Simulation summary

When an O atom (bonded to 4 In; 3.41 Å from the defect) at interstitial H (charge +1; as a hydroxyl; nearest metals In at 2.6 Å, In at 2.6 Å, In at 2.9 Å, Ga at 3.1 Å and In at 3.1 Å) in InGaZnO$_4$ (amorphous, low density, 5.24 g/cm³) is calculated with HSE06 on r2SCAN geometries (remark: such values missed their lab check; a learned potential made the glass), the ¹⁷O quadrupole coupling C_Q (eQV_zz/h) is -2.46 MHz.